cubic VBaO₃ (Pm3̄m, cubic) ([111] axis strained uniaxially by -1.5%) was studied in MACE-MPA-0 (machine-learned potential), where its E(ε) − E(0) equals 2.349 meV atom⁻¹ and its σ_uniaxial (tensile > 0) equals -3.929 GPa.

Within PBEsol, Zr3GeO8 (I-42m) (-1.6% uniaxial strain along [001]) is found to have an E(ε) − E(0) of 2.807 meV atom⁻¹ and a σ_uniaxial (tensile > 0) of -5.051 GPa.

Within PET-OMAD-S (machine-learned potential), monoclinic Hf₃Sc₂YN₆ (C2/m, monoclinic) (biaxially strained by +3% in the (010) plane, cell otherwise fixed) is found to have an E(ε) − E(0) of 34.51 meV atom⁻¹ and an avg. in-plane stress (+ = tension) of 14.59 GPa.

Within EAM (force field), orthorhombic Al₄Ag₅ (Immm, orthorhombic) (-2.4% biaxial strain parallel to (010)) (remark: doubtful: it relaxed to a cell whose proportions differ from the given one's by over 8%) is found to have an E(ε) − E(0) of 9.695 meV atom⁻¹ and an avg. in-plane stress (+ = tension) of -3.867 GPa.

monoclinic Mo₄W₂Nb (C2/m, monoclinic) (uniaxial strain ∥ [001]: +1.6%, transverse dimensions constant) was studied in PBEsol (remark: doubtful), where its E(ε) − E(0) equals 4.822 meV atom⁻¹.

Within r2SCAN, a 2D form of AlSe (-2% in-plane biaxial strain) is found to have an E(ε) − E(0) of 8.266 meV atom⁻¹ and an average in-plane stress σ2D (+ tensile, − compressive) of -2.228 N/m.

Within r2SCAN, tetragonal GaNi₉Sc₂ (P4/mmm, tetragonal) (biaxially strained by +2.4% in the (001) plane, cell otherwise fixed) (remark: doubtful) is found to have an E(ε) − E(0) of 15.06 meV atom⁻¹ and an avg. in-plane stress (+ = tension) of 7.936 GPa.

CdZn4O5 (Immm) (+1.5% uniaxial strain along [010]) was studied in r2SCAN, where its E(ε) − E(0) equals 0.994 meV atom⁻¹ and its σ_uniaxial (tensile > 0) equals 2.030 GPa.